First-principles data

crystal  space group  method  result
Cu2ZrSe2S  C2/m, monoclinic  r2SCAN  average QTAIM charge of Cu 0.37 e; average QTAIM charge of Zr 1.99 e; average QTAIM charge of Se -0.80 e; average QTAIM charge of S -1.12 e
LaRh3Cu2  P6/mmm, hexagonal  r2SCAN  average QTAIM charge of La 1.63 e; average QTAIM charge of Rh -0.51 e; average QTAIM charge of Cu -0.05 e
C12H6HgI2N2O2  Cc, monoclinic  r2SCAN+rVV10  average QTAIM charge of Hg 0.64 e; average QTAIM charge of C 0.35 e; average QTAIM charge of O -1.15 e; average QTAIM charge of N -1.30 e; average QTAIM charge of H 0.12 e; average QTAIM charge of I -0.34 e
LiYAsH  P4/nmm  r2SCAN  average QTAIM charge of Li 0.85 e; average QTAIM charge of Y 1.86 e; average QTAIM charge of As -1.99 e; average QTAIM charge of H -0.72 e